DFT results

Within GFN1-xTB (tight binding), Ga₅NP₃As [Imm2, orthorhombic] is found to have a Debye temperature ΘD from the average sound velocity of 357.5 K.
Within DFT (PBE), NiPd3 [Pm-3m] is found to have a Debye temperature ΘD from the average sound velocity of 313.1 K.